First-principles data

According to LDA, Ta-site Hf in tetragonal Ga₂CuTa (P4/mmm, No. 123) (1 out of 8) has a DOS within ~0.4 eV of EF of 0.239 states/eV per atom.
According to PBEsol, monoclinic SnSeTe (110) (C2/m, No. 12) (slab thickness = 3.8 Å) has an ionization potential of 5.76 eV.
According to PBEsol, Pt-site Al in trigonal PtRhSr₆ (P3̄1c, No. 163) (1 out of 4) has a DOS within ~0.4 eV of EF of 0.695 states/eV per atom.
At the PBEsol level, hexagonal AlCr₄GeC₂ (112̄0) (P6̄m2, No. 187) (slab thickness = 5.7 Å) shows a DOS within ~0.2 eV of EF of 0.816 states/eV per atom, a degree of spin polarisation around EF of 23.07 % and a largest local magnetic moment (spin contribution) of 1.826 μ_B.
According to mBEEF, orthorhombic Cu₃Pt (Fmmm, No. 69) has an atomic volume of 12.3 A^3/atom.
According to HSE12s, a free-standing 2D crystal of tetragonal CdTlF₂Br (P4mm, No. 99) (number of layers: 1) has a calculated minimum direct band gap of 1.421 eV.
At the HSE06 level, triclinic Ga₂Zn₂AuMg₁₁ (P1, No. 1) (dopant pair: middle) shows a DOS within ~0.4 eV of EF of 0.322 states/eV per atom.
According to MACE-MPA-0 (machine-learned potential), orthorhombic Al₃Sb₂As (Cmcm, No. 63) has an atomic volume of 21.7 A^3/atom.
At the HSE06 level, In-site Ir in thortveitite-type In₂Ge₂O₇ (C2/m, No. 12) (1 out of 6) (remark: doubtful) shows a calculated widest gap in the density of states around EF of 1.916 eV. When undoped In2Ge2O7 (C2/m) is measured, the band gap is 4.43 eV.
At the PBEsol+D3(BJ) level, tetragonal TlKCl₄ (001) (I4₁/a, No. 88) (slab thickness = 3.8 Å) shows an ionization potential of 7.49 eV.
According to r2SCAN+D3(BJ), CDW phase of 1T-TiSe₂ (remark: doubtful: the result may owe much to the strain of another method's geometry) has a DOS within ~0.4 eV of EF of 0.281 states/eV per atom.
At the PET-OMAD-S (machine-learned potential) level, a neutral Mg vacancy (site 1 of 3) in CaMg5Se6 (C2/m) (36-atom cell, from the pure elements) shows a ΔEf of 3.95 eV.